DFT results

Q: What does DFT-HSE06 give for AuCrO2 (R-3m, rhombohedral)?
A: The calculated electronic band gap is 2.25 eV.

Q: What does r2SCAN shifted to the HSE06 gap+SOC give for ZnBeTe2 (P3m1, trigonal)?
A: The index of refraction at 589 nm for light polarized perpendicular to the c-axis is 2.81 and the refractive index n in the crystallographic c direction at λ = 589 nm is 2.90.